Calculated properties

Task: estimate the revPBE result for wurtzite InP.
Answer: lowest zone-center optical phonon frequency (negative if imaginary) 52.98 cm-1